PtBrCl [Pmn21] by HSE06 with spin-orbit coupling → excess of the least direct gap over the band gap by HSE06 with spin-orbit coupling 0.39 eV, narrowing of HSE06's band gap by spin-orbit coupling 0.01 eV